First-principles data

PBEsol run on Ti4Ir2Co (R-3m), neutral Co-on-Ir antisite, 28-atom cell finished: density of states within about 0.4 eV of the Fermi energy = 0.971 states/eV per atom, spin polarisation of the electronic states near the Fermi level = 10.24 %, largest local spin magnetic moment μ_spin = 0.452 μB
LDA run on Co₃Cr (No. 221), W_Cr, 1 in 8 finished: density of states within about 0.4 eV of the Fermi energy = 1.428 states/eV per atom, spin polarisation of the electronic states near the Fermi level = 12.06 %, largest local spin magnetic moment μ_spin = 0.632 μB
TM run on Co₇Fe (No. 225), neutral Fe_Co (next to 12 Co), 32-atom cell finished: density of states within about 0.4 eV of the Fermi energy = 0.884 states/eV per atom, spin polarisation of the electronic states near the Fermi level = -63.72 %, net spin magnetization integrated over the cell = 58.9 μB, largest local spin magnetic moment μ_spin = 2.664 μB
PBEsol run on Ga₄CoRh₂La (No. 166) finished: density of states within about 0.4 eV of the Fermi energy = 0.481 states/eV per atom
LDA run on PtLaSb (No. 186), neutral Laᵢ, 24-atom cell finished: density of states within about 0.4 eV of the Fermi energy = 0.467 states/eV per atom
r2SCAN run on NbTaTi₂C₄ (No. 139), Si_C (next to 2 Nb, 2 Ta and 2 Ti), 1 in 16 finished: density of states within about 0.4 eV of the Fermi energy = 0.300 states/eV per atom
LDA run on W2Rh3Zn (P4/mmm) finished: density of states within about 0.4 eV of the Fermi energy = 0.584 states/eV per atom
SG4 run on NiRuSc₂ (No. 225) finished: density of states within about 0.4 eV of the Fermi energy = 0.448 states/eV per atom
HSE06 run on AmCl₃ (No. 176), neutral V_Am, 24-atom cell (remark: doubtful) finished: density of states within about 0.4 eV of the Fermi energy = 0.425 states/eV per atom, spin polarisation of the electronic states near the Fermi level = 93.24 %
r2SCAN run on ZnHg₂La (No. 225), Cd_Zn, 1 in 8 finished: density of states within about 0.4 eV of the Fermi energy = 0.399 states/eV per atom
PBEsol run on NbTiGe (No. 139) finished: density of states within about 0.4 eV of the Fermi energy = 0.594 states/eV per atom
PBEsol run on NiAs-type TiSe, Ru_Ti, 1 in 18 finished: density of states within about 0.4 eV of the Fermi energy = 0.684 states/eV per atom